First-principles data

compound & system & functional & remark & result \\
\hline
otherwise H-covered Ge(001) with a (2×1) reconstruction & reaction SiH2Cl2(g) → SiHCl2* + H* (dissociative adsorption) at the two atoms of one dimer (bare Ge and bare Ge), 2.56 nm² cell & r2SCAN+rVV10 & - & ZPE correction to the activation barrier, relative to the adsorbed state -0.05 eV; ZPE(TS) − ZPE(separated reactants) -0.04 eV; ZPE(adsorbed state before reaction) − ZPE(separated reactants) 0.01 eV; ZPE correction to the reaction energy, separated reactants → product 0.00 eV \\
clean Ge₀.₈₇₅Sn₀.₁₂₅(001)-(2×1) surface of a layer commensurate with the germanium lattice (−1.9% in-plane strain) & reaction Si2H6(g) → Si2H5* + H* (dissociative adsorption) at the two atoms of one dimer (bare Ge and bare Ge), 2.56 nm² cell & r2SCAN+rVV10 & one random arrangement of the alloy & ZPE correction to the activation barrier, relative to the adsorbed state -0.04 eV; ZPE(TS) − ZPE(separated reactants) -0.03 eV; ZPE(adsorbed state before reaction) − ZPE(separated reactants) 0.02 eV; ZPE correction to the reaction energy, separated reactants → product 0.01 eV \\
H-passivated GaN(0001) & reaction AlCl3(g) + H* → AlCl2* + HCl(g) (exchange with a surface group; the molecule's Cl atom bonds to the surface group's H atom, and the rest of the molecule stays on the surface) at a surface Ga atom, H on three top atoms in four, 1.05 nm² cell & r2SCAN+rVV10 & - & zero-point correction to the activation barrier (from an intermediate) -0.09 eV; ZPE(TS) − ZPE(separated reactants) -0.04 eV; ZPE(adsorbed state before reaction) − ZPE(separated reactants) 0.03 eV; zero-point energy correction to the reaction energy from the separated reactants to the separated products -0.02 eV \\
Ag(111) with 3.5 F per nm² on its terrace & etch step *AgF + *F → AgF2(g) (the Ag is an adatom, and takes F from the terrace), 1.15 nm² cell & r2SCAN+rVV10 & - & ZPVE correction to the reaction barrier -0.01 eV \\
H-covered 4H-SiC(000-1) & reaction CH3(g) + H* → CH4(g) (abstraction by a radical) at a surface C atom, 0.98 nm² cell & r2SCAN+rVV10 & - & ZPE correction to the activation barrier, relative to the adsorbed state -0.06 eV; ZPE(TS) − ZPE(separated reactants) -0.03 eV; ZPE(adsorbed state before reaction) − ZPE(separated reactants) 0.03 eV; zero-point energy correction to the reaction energy from the separated reactants to the separated products 0.11 eV \\
Si(100)-(2×1), with one OH and one H on each dimer, and every OH on the same side of the row & etch step (*Si)2(*SiH)Si(OH) + HCl(g) → (*Si)(*SiH)SiCl(OH) + *SiH (HCl breaking the Si-Si back bond), 1.18 nm² cell & r2SCAN+rVV10 & - & ZPE correction to the activation energy from the adsorbed state -0.08 eV; ΔZPE of the transition state relative to the separated reactants -0.03 eV; ZPE correction to E_ads before reaction 0.05 eV; ZPE correction to the reaction energy (separated reactants → product) 0.06 eV \\
clean Si₀.₇₅Ge₀.₂₅(001)-(2×1) surface of a layer commensurate with the silicon lattice (−1.0% in-plane strain) & reaction BH3(g) → BH2* + H* (dissociative adsorption) at the two atoms of one dimer (bare Ge and bare Ge), 2.36 nm² cell & r2SCAN+rVV10 & one random arrangement of the alloy & ZPE correction to the activation barrier, relative to the adsorbed state -0.05 eV; ZPE(TS) − ZPE(separated reactants) 0.04 eV; ZPE(adsorbed state before reaction) − ZPE(separated reactants) 0.09 eV; ZPE correction to the reaction energy, separated reactants → product 0.06 eV \\
otherwise H-covered Ge(001) with a (2×1) reconstruction & reaction Cl* + H* → HCl(g) (recombinative desorption) at the two atoms of one dimer (Ge-Cl and Si-H), 2.56 nm² cell & r2SCAN+rVV10 & the saddle may be that of another motion & ZPE correction to Ea -0.04 eV \\
bare Ru(0001) & reaction BCl3 → BCl2* + Cl* (dissociative adsorption), 1.01 nm² cell & r2SCAN+rVV10 & - & ZPE correction to the activation barrier, relative to the adsorbed state -0.01 eV; ZPE(TS) − ZPE(separated reactants) -0.04 eV; ZPE(adsorbed state before reaction) − ZPE(separated reactants) -0.02 eV; ZPE correction to the reaction energy, separated reactants → product -0.01 eV \\
Rh(111) with 1.0 F per nm² on its terrace & etch step *Rh + *F → RhF(g) (the Rh is an adatom, and takes F from the terrace), 0.99 nm² cell & r2SCAN+rVV10 & r2SCAN+rVV10's magnetism here may be an artefact; the saddle may be that of another motion & ZPVE correction to the reaction barrier -0.01 eV \\
H-covered Si(001)-2×1, with one P atom just under the site & reaction PH3(g) + H* → PH2* + H2(g) (exchange with a surface group; the two bonds swap partners) at a surface Si atom, 2.36 nm² cell & r2SCAN+rVV10 & - & ZPE correction to the activation barrier, relative to the adsorbed state -0.16 eV; ZPE(TS) − ZPE(separated reactants) -0.11 eV; ZPE(adsorbed state before reaction) − ZPE(separated reactants) 0.05 eV; zero-point energy correction to the reaction energy from the separated reactants to the separated products -0.10 eV \\
bare (010) face of alpha-phase MoO₃ & ligand transfer O* + SF4 → O-SF3* + F*, which hands F to a top Mo atom (originally bonded to 6 O), 1.29 nm² cell & r2SCAN+rVV10 & the slab may be too thin & ZPE correction to the activation energy from the adsorbed state 0.00 eV; ΔZPE of the transition state relative to the separated reactants 0.02 eV; ZPE correction to E_ads before reaction 0.02 eV; ZPE correction to the reaction energy (separated reactants → product) 0.03 eV \\
a-SiO₂ slab carrying 1.4 free OH per nm² of surface & etch step (*O)3Si(OH) + HF(g) → (*O)2SiF(OH) + *OH (HF breaking the Si-O back bond, with a neighbouring group of the surface as the proton's relay), at the Si that starts bonded to O at 1.62, O at 1.63, O at 1.65 and O at 1.66 Å, whose 1.63 Å bond breaks, 1.45 nm² cell & r2SCAN+rVV10 & one patch of a glass that a learned potential made; one site of one small amorphous model; other bonds change too; the surface is metastable, as it has a lower form & zero-point energy correction to the barrier relative to the adsorbed reactant -0.04 eV; ΔZPE (separated reactants → TS) 0.05 eV; zero-point energy correction to the reaction energy relative to the separated reactants 0.12 eV \\
GaF₃(01-12) (5-fold-coordinated site) & ligand transfer F* + BCl3 → Cl* + BFCl2, which hands Cl to a top Ga atom (originally bonded to 5 F), 2.01 nm² cell & r2SCAN+rVV10 & the saddle may be that of another motion & ZPE correction to the activation energy from the adsorbed state 0.00 eV; ΔZPE of the transition state relative to the separated reactants 0.03 eV \\
hydroxylated wurtzite ZnO(0001), with 5.6 bridging OH per nm² & reaction O-H* + ZnEt2 → O-ZnEt* + C2H6 (first ligand exchange), 1.08 nm² cell & r2SCAN+rVV10 & the polar slab has an unscreened field & zero-point correction to the activation barrier (from an intermediate) -0.12 eV; ZPE(TS) − ZPE(separated reactants) -0.09 eV; ZPE(adsorbed state before reaction) − ZPE(separated reactants) -0.01 eV \\
bare rutile TiO2(110) & reaction SiMe3(NMe2) → SiMe3* + NMe2* (dissociative adsorption), 1.15 nm² cell & r2SCAN+rVV10 & sensitive to the slab's thickness & ZPE correction to the activation barrier, relative to the adsorbed state -0.03 eV; ZPE(TS) − ZPE(separated reactants) -0.05 eV; ZPE(adsorbed state before reaction) − ZPE(separated reactants) -0.01 eV; ZPE correction to the reaction energy, separated reactants → product 0.00 eV \\